Calculated properties

r²SCAN+rVV10 gives a Cl atom (in Cl3Ge; bonded to Ge, and to Al of the surface) of reacted GeCl4 (split into Cl3Ge (on Al and O) and Cl (on Al)) on clean α-Al$_{2}$O$_{3}$(0001) (areal coverage of 0.73 per square nanometer) (remark: other products may be lower) an interatomic distance between bonded Cl and Ge atoms of 2.23 Å, an interatomic distance of the Cl-Al bond (adsorbate to substrate) of 2.40 Å and a z − z(top heavy atom of the adsorbate-free surface) of 2.5 Å. r²SCAN+rVV10 predicts that a Cl atom (in Cl2Ge; bonded to Ge, and to Si of the surface) of reacted GeCl4 (split into Cl3Ge (on Ni and Si) and Cl (on Si)) on bare, unpassivated NiSi(010) (space group No. 62, Pnma setting, b shortest) (areal coverage of 0.89 per square nanometer) (remark: the thin slab distorts; the surface is metastable, as it has a lower form; other products may be lower) has an interatomic distance between bonded Cl and Ge atoms of 2.60 Å, an interatomic distance of the Cl-Si bond (adsorbate to substrate) of 2.20 Å and a z − z(top heavy atom of the adsorbate-free surface) of 2.2 Å.